Simulation summary

crystal & symmetry & method & result & lab value \\
\hline
ScPt$_{2}$Zn & Fm$\bar{3}$m & r2SCAN & density 13.11 g/cm³; E$_{compound}$ − E$_{competing}$ phases 62 meV/atom; cohesion energy 5.20 eV/atom; electronic density of states at the Fermi level N(E$_{F}$) 0.45 per eV per atom & - \\
BNO$_{4}$ & Pbcm & r2SCAN+rVV10 & density 2.36 g/cm³; E$_{compound}$ − E$_{competing}$ phases 55 meV/atom; cohesion energy 4.89 eV/atom & - \\
YNiBi & P4/nmm & r2SCAN & density 8.83 g/cm³; E$_{compound}$ − E$_{competing}$ phases 153 meV/atom; cohesion energy 4.29 eV/atom; electronic density of states at the Fermi level N(E$_{F}$) 0.25 per eV per atom & - \\
Na$_{2}$SiH$_{6}$ & P$\bar{3}$m1 & r2SCAN & density 1.57 g/cm³; cohesion energy 2.45 eV/atom & - \\
ScGa5As & P1 & r2SCAN & density 5.51 g/cm³; E$_{compound}$ − E$_{competing}$ phases 123 meV/atom; cohesion energy 3.35 eV/atom; electronic density of states at the Fermi level N(E$_{F}$) 0.28 per eV per atom & - \\
Zn$_{3}$O$_{2}$Se & P2$_{1}$ & r2SCAN+rVV10 & density 5.59 g/cm³; E$_{compound}$ − E$_{competing}$ phases 49 meV/atom; cohesion energy 3.58 eV/atom & - \\
Ni$_{2}$CoTe$_{2}$ & R$\bar{3}$m & r2SCAN & density 8.14 g/cm³; E$_{compound}$ − E$_{competing}$ phases 85 meV/atom; cohesion energy 3.79 eV/atom; electronic density of states at the Fermi level N(E$_{F}$) 0.48 per eV per atom & - \\
Co$_{5}$Al$_{2}$Te$_{3}$ & P4/nmm & r2SCAN+rVV10 & density 6.83 g/cm³; E$_{compound}$ − E$_{competing}$ phases 138 meV/atom; cohesion energy 4.16 eV/atom; electronic density of states at the Fermi level N(E$_{F}$) 0.49 per eV per atom & - \\
Ba2MnF7 & C2/c & r2SCAN+U & density 4.96 g/cm³; E$_{compound}$ − E$_{competing}$ phases 11 meV/atom & - \\
SrAu$_{4}$S$_{3}$ & C2/m & r2SCAN & density 7.86 g/cm³; E$_{compound}$ − E$_{competing}$ phases 67 meV/atom; cohesion energy 3.68 eV/atom & - \\
Bi2MoO5 & C2/m & r2SCAN+rVV10 & density 8.47 g/cm³; E$_{compound}$ − E$_{competing}$ phases 128 meV/atom; cohesion energy 4.76 eV/atom; electronic density of states at the Fermi level N(E$_{F}$) 0.10 per eV per atom & - \\
NaBC$_{2}$O$_{6}$ & C2 & r2SCAN & density 2.19 g/cm³; E$_{compound}$ − E$_{competing}$ phases 12 meV/atom; cohesion energy 5.77 eV/atom & - \\
BiScSe$_{3}$ & R$\bar{3}$ & r2SCAN+rVV10 & density 5.99 g/cm³; E$_{compound}$ − E$_{competing}$ phases 74 meV/atom; cohesion energy 4.11 eV/atom & - \\
SrMo8O24 & Pm-3 & r2SCAN & density 4.71 g/cm³; E$_{compound}$ − E$_{competing}$ phases 80 meV/atom; cohesion energy 5.63 eV/atom; electronic density of states at the Fermi level N(E$_{F}$) 0.14 per eV per atom & - \\
SrCoSc2S6 & C2/m & r2SCAN & density 3.06 g/cm³; E$_{compound}$ − E$_{competing}$ phases 181 meV/atom; cohesion energy 4.81 eV/atom; electronic density of states at the Fermi level N(E$_{F}$) 0.18 per eV per atom & - \\
Mn$_{13}$Si$_{3}$ & P4mm & r2SCAN & density 6.61 g/cm³; E$_{compound}$ − E$_{competing}$ phases 60 meV/atom; cohesion energy 3.65 eV/atom; electronic density of states at the Fermi level N(E$_{F}$) 0.61 per eV per atom & - \\
ordered HfNbMn$_{3}$Ga$_{0.5}$Al$_{0.5}$ & P3m1 & r2SCAN & density 8.66 g/cm³; E$_{compound}$ − E$_{competing}$ phases 12 meV/atom; cohesion energy 4.53 eV/atom; electronic density of states at the Fermi level N(E$_{F}$) 0.63 per eV per atom & - \\
BaSnNbN$_{3}$ & C2 & r2SCAN & density 5.64 g/cm³; E$_{compound}$ − E$_{competing}$ phases 1 meV/atom; cohesion energy 5.23 eV/atom & - \\
Ta7C & C2/m & r2SCAN & density 16.01 g/cm³; E$_{compound}$ − E$_{competing}$ phases 75 meV/atom; electronic density of states at the Fermi level N(E$_{F}$) 0.83 per eV per atom & - \\
BaWC$_{2}$ & Cmce & r2SCAN+rVV10 & density 7.25 g/cm³; cohesion energy 6.43 eV/atom; electronic density of states at the Fermi level N(E$_{F}$) 0.048 per eV per atom & - \\
LaSi3As5 & P-1 & r2SCAN+rVV10 & density 4.69 g/cm³; E$_{compound}$ − E$_{competing}$ phases 85 meV/atom; cohesion energy 4.19 eV/atom & - \\
CaPb$_{3}$OSe$_{3}$ & P4/mmm & r2SCAN+rVV10 & density 7.30 g/cm³; E$_{compound}$ − E$_{competing}$ phases 352 meV/atom; cohesion energy 3.78 eV/atom; electronic density of states at the Fermi level N(E$_{F}$) 0.01 per eV per atom & - \\
Hf$_{6}$Ge & C2/m & r2SCAN & density 12.84 g/cm³; E$_{compound}$ − E$_{competing}$ phases 69 meV/atom; cohesion energy 6.25 eV/atom; electronic density of states at the Fermi level N(E$_{F}$) 0.62 per eV per atom & - \\
Pt$_{2}$GaB$_{2}$ & P2$_{1}$ & r2SCAN & density 13.04 g/cm³; E$_{compound}$ − E$_{competing}$ phases 92 meV/atom; cohesion energy 5.60 eV/atom; electronic density of states at the Fermi level N(E$_{F}$) 0.18 per eV per atom & - \\
In$_{2}$MoO$_{6}$ & P2$_{1}$2$_{1}$2$_{1}$ & r2SCAN & density 6.33 g/cm³; E$_{compound}$ − E$_{competing}$ phases 63 meV/atom; cohesion energy 4.96 eV/atom & - \\
Mg3Cd2O5 & P63/mmc & r2SCAN & density 5.76 g/cm³; E$_{compound}$ − E$_{competing}$ phases 118 meV/atom; cohesion energy 4.32 eV/atom & - \\
Cr$_{4}$Ga$_{17}$Ge$_{4}$ & I4/m & r2SCAN & density 6.46 g/cm³; cohesion energy 3.03 eV/atom; electronic density of states at the Fermi level N(E$_{F}$) 0.40 per eV per atom & - \\
NiAl2O4 & Imma & r2SCAN+U & density 4.43 g/cm³; E$_{compound}$ − E$_{competing}$ phases 61 meV/atom & NiAl2O4 (Fd-3m): density = 4.45 g/cm³ (293 K) \\
ordered AgIn$_{0.5}$Al$_{0.5}$O$_{2}$ & C2/c & r2SCAN & density 6.87 g/cm³; E$_{compound}$ − E$_{competing}$ phases 36 meV/atom; cohesion energy 4.56 eV/atom & - \\
PdTe$_{2}$ (palladium ditelluride) & Pa$\bar{3}$ & r2SCAN & density 8.11 g/cm³; E$_{compound}$ − E$_{competing}$ phases 43 meV/atom; cohesion energy 3.17 eV/atom; electronic density of states at the Fermi level N(E$_{F}$) 0.42 per eV per atom & PdTe2 (Cd(OH)2 (C6) type, P-3m1): density = 8.33 g/cm³ (single crystal, pycnometry) \\
Ir$_{3}$BSb & P2$_{1}$/m & r2SCAN+rVV10 & density 15.99 g/cm³; E$_{compound}$ − E$_{competing}$ phases 186 meV/atom; cohesion energy 6.43 eV/atom; electronic density of states at the Fermi level N(E$_{F}$) 0.64 per eV per atom & - \\
ScIn$_{2}$N$_{3}$ & P$\bar{3}$m1 & r2SCAN & density 7.18 g/cm³; E$_{compound}$ − E$_{competing}$ phases 129 meV/atom; cohesion energy 4.53 eV/atom & - \\